DFT results

Calculations on SrAg2Se2 [P-3m1] with PBEsol yield an effective mass of electrons of 0.07 m₀.
Calculations on GaB$_{2}$N$_{2}$P [I-4m2, #119] (biaxially strained by -0.5% in the (110) plane) with r2SCAN yield a unit cell dimension a of 2.988 angstrom, a c-axis lattice parameter of 12.87 angstrom, a density of 4.344 g/cm3, a ⟨d$_{NN}$⟩ of 1.779 angstrom, a shortest B–neighbor distance in the first coordination shell of 1.713 angstrom and a maximum first-shell B–neighbour separation r$_{max}$ of 1.903 angstrom.
Calculations on FeCd$_{2}$Ag [P4/mmm, #123] (biaxially strained by +2% in the (001) plane) with MACE-MPA-0 (machine-learned potential) yield a lowest zone-centre optic mode frequency (negative when imaginary) of 69.78 1/cm.
With LDA, we obtain for LaYCN2O2 [P3m1] (remark: doubtful) a hole effective mass (harmonic mean over directions) of 1.683 m₀.